DFT results

Crystal & Space group & observed & Functional & Remark & Enthalpy of formation [eV per atom] \\
\hline
YPd2Sn2 & I4/mmm & - & HSE06 & doubtful: it includes the strain energy of another functional's geometry & -0.82 \\
CdHgGe2P3As & P1 & - & GGA-PBEsol & - & -0.03 \\
Pt2AgCu4 & R3m & - & SevenNet-0 (machine-learned potential) & - & -0.03 \\
tungsten carbide & P63/mmc & WC (hexagonal, P-6m2): formation enthalpy -38.1 kJ/mol, or -0.197 eV/atom (298 K, error above 10%) & r²SCAN & - & 0.02 \\
CsRbK2Ca4Sb4 & I4mm & - & r²SCAN & - & -0.99 \\
FeTi2Te4 & C2/m & - & r²SCAN+rVV10 & - & -0.52 \\
HfPtIn5 & P4/mmm & - & MS-B86bl & - & -0.23 \\
InB3N3P & Imm2 & - & r²SCAN+D3(BJ) & - & -0.33 \\
Rb2LiCdF6 & Fm-3m & - & r²SCAN & - & -2.59 \\
BaHgCu2P2 & P-3m1 & - & r²SCAN & - & -0.34 \\
Li2LaSi2 & P4/mmm & - & r²SCAN & - & -0.47 \\
LaCu3As2 & P-3m1 & - & PET-OMat-S (machine-learned potential) & - & -0.51 \\